{"formula": "Na2BaSrB2O6", "sg": "Cm", "case": "-1% biaxial strain in the (100) plane", "xc": "HSE06 hybrid DFT", "electron effective mass [m_e]": 0.52}
{"formula": "titanium orthosilicate (TiSiO4)", "sg": "P2_1, #4", "xc": "SevenNet-0 (machine-learned potential)", "bulk modulus [GPa]": 14}
{"formula": "As1 Ga1 In5 Sb5", "sg": "P3m1, #156", "xc": "r2SCAN meta-GGA", "volume [Å³/atom]": 33.1}
{"formula": "In1 O4 W1", "sg": "Cmmm, #65", "xc": "vdW-DF3-opt2", "density of states within about 0.2 eV of the Fermi level [states/eV per atom]": 0.215}
{"formula": "Co3 Ni2 Pt1", "sg": "I4_1/amd, #141", "case": "under biaxial strain of +1.2% in the (001) plane", "xc": "r2SCAN meta-GGA", "magnetic moment [μB/atom]": 1.25}
{"formula": "ordered InSb0.5As0.5", "sg": "P-4m2, #115", "case": "ε_[110] = -0.5%, uniaxial", "xc": "SevenNet-l3i5+D3(BJ) (machine-learned potential)", "volume [Å³/atom]": 31.7}
{"formula": "Cr1 O2 Sr1", "sg": "P4/mmm, #123", "case": "under biaxial strain of -1% in the (100) plane", "xc": "r2SCAN meta-GGA", "magnetic moment [μB/atom]": 0.00}
{"formula": "Co1 Rh1 Si1 Sn1 Sr1", "sg": "Imm2, #44", "xc": "r2SCAN meta-GGA", "formation energy [eV/atom]": -0.54}
{"formula": "Cu4 Mg1 Ta1", "sg": "F-43m, #216", "xc": "DFT (PBEsol)", "volume [Å³/atom]": 13.5}
{"formula": "O6 Sc2 Sr1 Ti1", "sg": "P4/mmm, #123", "xc": "HSE06 hybrid DFT", "calculated band gap [eV]": 0.92}
{"formula": "C4 Si3 V1", "sg": "R3m, #160", "xc": "DFT (PBEsol)", "magnetic moment [μB/atom]": 0.06}
{"formula": "Co2 Si3 V1", "sg": "R3m, #160", "xc": "r2SCAN meta-GGA", "density of states within about 0.2 eV of the Fermi level [states/eV per atom]": 0.413}
{"formula": "Ag14 Co1 Ni1", "sg": "Cmmm, #65", "xc": "DFT-LDA", "magnetic moment [μB/atom]": 0.08}
{"formula": "Cd1 Pb3 S4", "sg": "Pmm2, #25", "xc": "DFT (PBEsol)", "formation energy [eV/atom]": -0.51}
{"formula": "Cu1 Mo1", "sg": "Pnma, #62", "xc": "HISS", "calculated band gap [eV]": 0.00}
{"formula": "C6 Mo2 Nb1 Si3", "sg": "P3m1, #156", "xc": "DFT (PBEsol)", "volume [Å³/atom]": 11.6}